First-principles data

Formula & Symmetry & Method & Remark & Result & experiment \\
\hline
Ti$_2$AlC & P6$_3$/mmc & r2SCAN+rVV10 on rescaled r2SCAN geometries & - & formation energy -0.8 eV per atom & - \\
γ-ZrH & P42/mmc & RPBE//rev-vdW-DF2 & not checked against measurements & formation energy -0.4 eV per atom & - \\
ε-cobalt monosilicide & - & r2SCAN+rVV10//rev-vdW-DF2 in VASP & - & formation energy -0.5 eV per atom & formation enthalpy -100 kJ/mol, or -0.52 eV/atom (298 K) \\
zinc-blende boron phosphide & - & rev-vdW-DF2 & not checked against measurements & formation energy (from α-boron and black phosphorus) -0.4 eV per atom & - \\
V$_4$Zn$_5$ & I4/mmm & optB88-vdW//rev-vdW-DF2 & not checked against measurements & formation energy 0.0 eV per atom & - \\
gamma-brass Co$_2$Zn$_{11}$ & - & RPBE//rev-vdW-DF2 & not checked against measurements & formation energy -0.1 eV per atom & - \\
cobalt monoboride & Pnma & RPBE//rev-vdW-DF2 & not checked against measurements & formation energy -0.4 eV per atom & - \\
Zr$_3$Al & Pm$\bar{3}$m & r2SCAN+rVV10//rev-vdW-DF2 & - & formation energy -0.3 eV per atom & - \\
HfC & Fm-3m & optB86b-vdW on r2SCAN geometries & - & formation energy (against diamond) -1.1 eV per atom & - \\
Ru$_2$Al$_3$ & I4/mmm & rev-vdW-DF2 & - & formation energy -0.7 eV per atom & - \\
RuAl & Pm-3m & r2SCAN+rVV10 on rescaled r2SCAN geometries & - & formation energy -0.7 eV per atom & formation enthalpy -120 kJ/mol \\
V$_8$N & P4$_2$/mnm & r2SCAN+rVV10//rev-vdW-DF2 & not checked against measurements & formation energy -0.4 eV per atom & - \\